According to rev-vdW-DF2, BeZn3S4 (beryllium zinc sulfide) (space group R3m) (under uniaxial strain of +1.6% in the [1-100] direction) has a calculated direct gap Eg,dir of 2.441 eV. According to r²SCAN, Sc4N2O3 (space group C2/m) has a highest zone-center phonon frequency of the computed cell of 774.1 cm-1.